Simulation summary

PBEsol run on TaNb2CN2 (P3m1), +1% (0001) biaxial strain finished: DOS near E_F (about ±0.2 eV) = 0.407 states/eV per atom, strain energy per atom = 4.772 meV atom⁻¹, half-trace of the in-plane stress tensor (compression negative) = 7.162 GPa
r²SCAN run on HfTiV4H8 (I-4), at 4 GPa finished: relative volume change = -2.136 %
rev-vdW-DF2 run on ZrSSe (P-3m1), at 2 GPa finished: single-crystal elastic constant C44 = 19.25 GPa
PBE run on ordered Sn0.5Ge0.5Bi2Te4, nanosheet, ε_xx = +2%, other strain components zero, x ∥ shortest lattice vector finished: electron affinity χ = 3.72 eV
GFN1-xTB (tight binding) run on GeSi7 (P-4m2) finished: hole conductivity effective mass (directional harmonic mean) = 0.292 m_e
PBEsol+D3(BJ)-ATM run on ordered Na2Si0.5Ge0.5O3 (Cm) finished: cell volume per atom = 13.0 Å3/atom
PBE+D3(BJ) run on ordered VW0.5Mo0.5S4 (Pmm2), +1.6% (010) biaxial strain, out-of-plane dimension fixed finished: avg. NN distance r_NN = 2.366 angstrom, shortest V–X distance (X in the first shell) = 2.351 angstrom, maximum first-shell bond length around vanadium = 2.377 angstrom
PBEsol run on Li2PtF6 (P42/mnm), +3% biaxial strain in the (001) plane finished: frequency of the lowest Γ-point optical mode (negative values denote imaginary frequencies) = 62.47 cm-1, direction-averaged optical dielectric constant = 2.635, mean long-wavelength refractive index = 1.623, birefringence (n_e − n_o) = 0.056 [experiment: unstrained Li2PtF6 (P42/mnm): refractive index 1.61 (single crystal, middle principal value)]
LDA run on ordered Ge0.9Si0.1 (R3m) finished: cell volume per atom = 22.0 Å3/atom
SevenNet-0+D3(BJ) (machine-learned potential) run on BaSbCl (Cc), +0.5% strain applied along the [010] axis (remark: doubtful: it relaxed to a cell whose proportions differ from the given one's by over 8%) finished: frequency of the lowest Γ-point optical mode (negative values denote imaginary frequencies) = 32.93 cm-1
SevenNet-l3i5 (machine-learned potential) run on AuInSSe (R3m) finished: cell volume per atom = 24.7 Å3/atom
PBE run on NiCu2 (I4/mmm), -0.8% (001) biaxial strain finished: calculated energy band gap = 0.00 eV
PET-MAD-S 1.6 (machine-learned potential) run on MgV2O6 (C2/m), +1.6% uniaxial strain along [100] finished: strain energy per atom = 0.498 meV atom⁻¹, applied uniaxial stress (σ > 0 for tension) = 0.623 GPa
PBE run on ordered NbAs0.5P0.5 (Imm2), +0.5% strain applied along the [100] axis finished: cell volume per atom = 16.9 Å3/atom
MACE-MPA-0+D3(BJ) (machine-learned potential) run on CdI2-type SnSe2, +1.5% strain applied along the [1-100] axis (remark: without LO-TO splitting) finished: highest Γ-point phonon frequency = 210 cm-1
PBEsol run on Y3Sc4InN8 (Pmmm) finished: E_f = -1.62 eV per atom